Computed values

## MoNbSSe3 in P3m1, neutral antisite Mo on the Se sublattice (MoSe) (site 1 of 3), 24-atom cell, from the pure elements
rev-vdW-DF2 results
formation energy: 4.40 eV